Computed values

formula & space group & system & method & result \\
\hline
CdSb2O6 & P321 & - & an optimally tuned hybrid (PBE-based) & optimally tuned α$_{SR}$ 25.7 %; spread of the Wannier function used for tuning 0.86 Å² \\
cubic yttrium fluoride (YF$_3$) & Pm-3m, cubic & - & r²SCAN & magnetic moment per atom 0.00 Bohr magnetons per atom \\
antiperovskite Sc3InN & Pm-3m & (110) surface & r²SCAN & electron work function 2.79 eV \\
Cs2GeSe3 & Cmce & - & r2SCAN+rVV10 & computed lowest direct bandgap 1.91 eV \\
tetragonal NaSr$_2$LaBe$_8$N$_8$ & P422, tetragonal & - & r²SCAN & magnetic moment per atom 0.00 Bohr magnetons per atom \\
orthorhombic Ba$_2$LuHfHO$_5$ & Cmcm, orthorhombic & - & r²SCAN & ΔH$_f$ -3.16 eV per atom \\
tetragonal Ta$_6$RhSe$_2$(001) & I4/mmm, tetragonal & - & rev-vdW-DF2 & electron work function 4.02 eV \\
tetragonal Hf$_7$V$_9$Si$_8$(111) & P4mm, tetragonal & - & r²SCAN & surface formation energy 2.54 J m-2 \\
orthorhombic manganese aluminum (MnAl) & Pnma, orthorhombic & - & r²SCAN & transport spin polarisation P$_t$ (negative for minority spin) 61 %; min. plasma freq. over all directions 3.87 eV; largest principal plasma frequency 5.72 eV; ρλ 14.0 10⁻¹⁶ Ω m²; (ρλ)_min (best transport axis) 9.1 10⁻¹⁶ Ω m²; resistivity times electron mean free path along the axis where the product is largest 19.4 10⁻¹⁶ Ω m² \\
monoclinic NaMg$_7$Hg$_{23}$BS$_{32}$ & Cm, monoclinic & - & HSEsol & density 6.35 g/cm^3; energy above the convex hull of competing phases 43 meV atom⁻¹ \\
orthorhombic NiRh$_2$ & Immm, orthorhombic & $\mathrm{H_{i}}$ & r²SCAN & net cell magnetic moment change ΔM for one added H atom 1.31 μ_B; loss of net moment upon insertion of a single hydrogen atom -1.31 μ_B \\
orthorhombic Sc$_8$ThGe$_2$S$_8$(130) & Cmcm, orthorhombic & - & r²SCAN & electron work function 3.15 eV \\